First-principles data

When orthorhombic LaMnSi2 (Cmcm, orthorhombic) is calculated with DFT (r2SCAN), the shear modulus is 62 GPa and the Young's modulus is 150 GPa.
When monoclinic Tb5AsSe5 (C2/m, monoclinic) is calculated with DFT (r2SCAN), the shear modulus is 43 GPa and the Young's modulus is 108 GPa.
We ran DFT (r2SCAN) on orthorhombic MnCo6Al5 (Cmmm, orthorhombic) and found that its shear modulus is 114 GPa and its Young's modulus is 283 GPa.
When orthorhombic Sc3IrZn2 (Cmmm, orthorhombic) is calculated with DFT (r2SCAN), the shear modulus is 51 GPa and the Young's modulus is 131 GPa.
When L21 Pd2ZrIn is calculated with DFT (r2SCAN), the shear modulus is 36 GPa and the Young's modulus is 101 GPa.
When protoenstatite (magnesium metasilicate) is calculated with DFT (r2SCAN), the shear modulus is 70 GPa and the Young's modulus is 174 GPa. When it is measured, the shear modulus is 63 GPa (protoenstatite, 298 K, isotropic average). When MgSiO3 (phase not stated) is measured, the Young's modulus is 90 GPa (ceramic).
We ran DFT (r2SCAN) on hexagonal chromium arsenide (P6_3/mmc, hexagonal) and found that its shear modulus is 67 GPa and its Young's modulus is 166 GPa.
We ran DFT (r2SCAN) on orthorhombic ordered ZrSn0.5Si1.5 (Pmmn, orthorhombic) and found that its shear modulus is 75 GPa and its Young's modulus is 184 GPa.
When orthorhombic barium selenate (Pnma, orthorhombic) is calculated with r2SCAN+rVV10, the shear modulus is 20 GPa and the Young's modulus is 53 GPa.
We ran r2SCAN+D4 on Sc2SbI2 (R-3m) and found that its shear modulus is 15 GPa and its Young's modulus is 37 GPa.
When hexagonal Hf2CBi (P6_3/mmc, hexagonal) is calculated with DFT (r2SCAN), the shear modulus is 56 GPa and the Young's modulus is 147 GPa.
We ran DFT (r2SCAN) on hexagonal Hf2Mn3Si (P6_3/mmc, hexagonal) and found that its shear modulus is 104 GPa and its Young's modulus is 238 GPa.